Simulation summary

quartz-type BPO₄ / DD-r²SCANH / smallest vertical gap relative to the band gap Eg, both from DD-r2SCANH 0.16 eV
EuCu₂ (Imma, No. 74) / r2SCAN meta-GGA / maximum local magnetic moment 6.76 μ_B / saturation magnetic polarisation Js 1.45 T / abs((N_↑ − N_↓)/(N_↑ + N_↓)) at EF 43 % / ferromagnetic stabilization energy relative to the lowest competing magnetic order 8 meV per magnetic atom
Y₂MgGeO₆ (P2₁/c, No. 14), no spin / DFT (PBE) / mass density 5.42 g/cm^3 / cohesive energy Ec 6.03 eV atom⁻¹
BaI₆ (P4/mcc, No. 124) / DFT (PBE) / ΔEf -0.78 eV atom⁻¹
RbBaBi (Pnma) / r²SCAN+rVV10 / mass density 5.37 g/cm^3 / cohesive energy Ec 2.71 eV atom⁻¹
Na4Mn4P3N (Pmmn) / r2SCAN meta-GGA / computed direct band gap 1.04 eV
RbCr₂OSe₂ (P4/mmm, No. 123) / r2SCAN meta-GGA / average volume per atom 20.4 Å^3/atom
LiAgBa₂Br₆ (C2/m, No. 12) / BEEF-vdW / magnetic moment per atom 0.00 μ_B/atom